Calculated properties

HSE06 on r2SCAN geometries predicts that an O atom (bonded to 1 In, 1 Ga and 2 Zn; 2.85 Å from the defect) at an O vacancy holding one H (charge -1; as H on metal; the missing O was bonded to 1 In, 1 Ga and 1 Zn; nearest metals In at 1.8 Å, Zn at 1.9 Å, Ga at 2.1 Å, In at 2.7 Å and In at 3.5 Å) in non-crystalline InGaZnO<sub>4</sub> (remark: such values missed their lab check; a learned potential made the glass; it may ionize in a larger cell; metals trap two of the electrons, and in HSE06 such forms are almost never as stable as charge +1) has an electric quadrupole coupling constant C_Q of the O-17 nucleus of -1.40 MHz.